Calculated properties

r2SCAN+rVV10 predicts that a (11-1) slab of monoclinic yttrium gallium oxide (Y4Ga2O9) (No. 14) has a surface energy of 1.41 J/m^2.